First-principles data

AgBC4P4 (P-43m)
functional: GW (G0W0 from HSE06)
lowest photon energy hν with α ≥ 10 μm⁻¹: 5.627 eV
reflectance at 589 nm: 9.341 %
refractive index at a wavelength of 589 nm: 1.880
extinction coefficient κ (λ = 589 nm): 0.000
refractive index at a wavelength of 193 nm: 2.291
extinction coefficient κ (λ = 193 nm): 2.248

Al₃Cu₅ (P3m1)
functional: rVV10
cell volume per atom: 13.6 A^3/atom